Calculated properties

formula	space group	observed	functional	remark	E<sub>form</sub> [eV atom⁻¹]
LuAl2GaO6	R3	-	DFT (r2SCAN)	-	-3.1
Hg5S4Se	I-4m2	-	PET-MAD-S 1.6 (machine-learned potential)	-	-0.2
trigonal Mg1 S3 Zn2	P3m1, No. 156	-	DFT-PBEsol	-	-1.0
AgGaTe2	R-3m	AgGaTe2 (I-42d): formation enthalpy = -119.6 kJ/mol (298 K, EMF)	PET-OMat-S (machine-learned potential)	-	-0.1
cubic Cu2 Na1	Fd-3m, No. 227	-	optB88-vdW	-	0.0
tetragonal Al3 As2 P1	I-4m2, No. 119	-	PET-OMAD-S (machine-learned potential)	-	-0.5
cubic F1 Hf1 N1	F-43m, No. 216	-	DFT-PBEsol	-	-2.5
GeSi13	R3m	-	DFT-PBEsol	-	0.0
hexagonal Mg2 O3 Zn1	P-6m2, No. 187	-	SevenNet-0 (machine-learned potential)	-	-2.3
KAlSTe	Pmm2	-	MACE-MPA-0 (machine-learned potential)	-	-0.9
monoclinic ordered Ga<sub>0.5</sub>Al<sub>0.5</sub>As<sub>0.875</sub>Sb<sub>0.125</sub>	Pm, No. 6	-	PET-OMAD-S (machine-learned potential)	-	-0.3
monoclinic Fe1 O8 P2 Sn1	P2<sub>1</sub>/m, No. 11	-	PBE+U	-	-2.4
cubic Ca1 Cd1 Pd2	Fm-3m, No. 225	-	AM05	-	-0.5
tetragonal hafnium(IV) oxide	-	HfO2 (phase not stated): formation enthalpy = -271.5 kcal/mol (298 K)	DFT-PBE	doubtful: it includes the strain energy of another functional's geometry	-3.6
cubic B3 In1 Sb4	P-43m, No. 215	-	DFT-PBEsol	-	0.5
Mg2SnSe3	Immm	-	DFT-PBEsol	-	-0.9